First-principles data

B3LYP-D4/C-PCM gives the aqueous Ti–O cleavage intermediate of Ti(OH)3-OTi(OH)3 (cluster model for TiO2) with NH3 as the attacking reagent (3 further explicit waters, etchant at 1 mol/L, a path on which the metal first binds the new group; at this point: with the bond whole and a new group other than water on the metal) a Ti–O distance to the leaving group of 1.950 Å, a new Ti–N bond length of 2.222 Å and an entering group–reaction centre–leaving group bond angle of 155 °.

LAK on r2SCAN geometries gives an O atom (bonded to 4 In at 2.14 to 2.29 Å) in amorphous indium gallium oxide with an atomic In:Ga ratio of 2:1 (defect-free, quenched sample 6) (remark: such values missed their lab check; a learned potential made the glass) an electric quadrupole coupling constant C_Q of the O-17 nucleus of -2.99 MHz.